[rev-vdW-DF2] amorphous InGaZnO₄ surface model (OH coverage = 6.9 nm⁻²), band of the bend of OH bonded to Ga and In (mixed with the scissor of SiH2 bonded to two O; the 2nd highest in wavenumber of 5 such; one mode per cell) at the reacting site after the step O-SiH2(NEt2)* + H2O → O-SiH2(OH)* + HNEt2 (earlier: SiH2(NEt2)2 binds at O-H and loses NEt2 as HNEt2), supercell cross-section 1.2 nm² (remark: such values missed their lab check in r2SCAN+rVV10; one small patch, and a learned potential made the glass; the product may have lower forms): ν̃_harm = 941 cm^-1
[RPBE//r2SCAN+rVV10] originally bare ZrN(100) in which 7.2 N per nm² were replaced by 3 F apiece, removal of one surface atom as ZrF4(g), 0.84 nm^2 surface supercell (remark: not checked against measurements; a rebuilt layer, which a real surface needn't reach; an upper bound; its electronic state is in doubt): lowest removal energy found among the sites, with any ligands supplied by the surface = -0.50 eV
[DFT-HSE06] Pb₂ZrTiO₆ [R3m, rhombohedral], substitutional manganese impurity at the zirconium site, chemical potentials referenced to the elemental phases (remark: a hybrid suits this metal reservoir poorly; not checked against measurements): formation energy (charge -3, Fermi level at VBM) = 11.97 eV
[DFT-r2SCAN] TaN [P6̄m2, hexagonal], substitutional calcium impurity at the tantalum site, chemical-potential range limited by precipitation of the pure elements or by vacancies forming spontaneously, without other compounds as competing phases (remark: not checked against measurements; a structure wasn't relaxed in its final electronic state): defect formation energy of dissolved Ca, Ta-rich chemical potentials, bulk Ca reference = 2.87 eV, defect formation energy of dissolved Ca, N-rich chemical potentials, bulk Ca reference = 0.22 eV
[r2SCAN+rVV10//rev-vdW-DF2] HCl/Si-terminated NiSi₂(111) with an H precoverage of 7.8 nm⁻², cell cross-section 1.15 nm^2 (remark: the same calculation in rev-vdW-DF2 missed its lab check on clean surfaces): E_ads (negative if bound) = -0.17 eV, adsorption energy penalty vs. the clean surface (positive = weaker binding) = 0.02 eV
[RPBE//rev-vdW-DF2] reaction AlH2(N(CH3)2)* → AlH(N(CH3)2)* + H* on Al-terminated D023-ZrAl3(110) (remark: this method puts whole depositions too far uphill): reaction energy E_rxn, non-interacting separate adsorbates = 0.11 eV
[DFT-r2SCAN] bixbyite In₂O₃ [Ia3̄, cubic], germanium-magnesium pair (Ge(In)–Mg(In)), charge 0, on the In site with 6 O at 2.18 Å and the In site with 6 O at 2.13 to 2.23 Å, atom: O with 1 Ge at 1.91 Å, 2 In at 2.17 to 2.23 Å and 1 Mg at 2.38 Å, 1.9 Å from the defect: ground-state q_Bader(O) = -1.32 e, Bader charge difference Δq of O (defective minus pristine crystal) = -0.03 e
[r2SCAN+rVV10] single Au atom adsorbed on Ag(100): ΔE_ex (exchange with a surface atom) = -0.067 eV
[r2SCAN with a full core hole] amorphous In-Ga-Zn oxide (In:Ga:Zn = 2:3:1), O atom (neighbours Ga at 1.84 Å (which has 4 O), Ga at 1.89 Å (5 O), Zn at 1.94 Å (4 O)), defect-free, quenched sample 3, 1 eV broadening, energy scale calibrated to ZnO's measured peak (remark: not checked against measurements; a learned potential made the glass): maximum cross-section σ_max of the 1st of 3 O K-edge absorption peaks = 1.59 Mb, oxygen K-edge photoabsorption cross section at peak 2 of 3 = 0.54 Mb, oxygen K-edge X-ray absorption cross section at peak 3 of 3 = 0.43 Mb
[DFT-r2SCAN] MgZnO₂ (Pmc21) with W replacing 6.25% of the Mg atoms, i.e. 1.3×10²¹ W atoms per cm³, ordered alloy, periodic neutral dopants, undoped r2SCAN lattice, site symmetry m, no SOC (remark: not checked against measurements; another form is close in energy, and other methods may prefer it): calculated center of gravity of the minority-spin in-gap impurity band relative to the valence-band maximum = 2.65 eV, calculated lower edge of the minority-spin impurity band in the gap relative to the VBM = 2.22 eV, calculated minority-spin in-gap impurity band maximum above the valence band edge = 2.76 eV, occupied fraction of the minority-spin impurity band in the gap = 100 %, W character of the minority-spin in-gap impurity band = 25 %, proportion of the impurity-induced minority-spin gap states on the tungsten atom's nearest neighbours = 16 %
[PBEsol ΔSCF on r2SCAN+rVV10 geometries] bare RuAl (110) substrate, O atom (bonded to H and C, and to Ru of the surface) of intact adsorbed phenol, 1.00 nm⁻² coverage (remark: its lab check passed, but had no case like this): BE(O 1s) relative to the Fermi edge with single-line experimental calibration = 533.47 eV
[HSE06 on r2SCAN geometries] non-crystalline Ga-Zn oxide of metal composition Ga:Zn = 1:2, O atom (bonded to 2 Ga and 2 Zn; 2.79 Å from the defect) at an O vacancy holding one H (charge -1; as H on metal; the missing O was bonded to 2 Ga and 1 Zn; nearest metals Zn at 1.8 Å, Ga at 1.9 Å, Ga at 2.1 Å, Zn at 2.7 Å and Ga at 3.4 Å) (remark: such values missed their lab check; a learned potential made the glass; metals trap two of the electrons, and in HSE06 such forms are almost never as stable as charge +1): ¹⁷O quadrupolar coupling constant C_Q = 2.45 MHz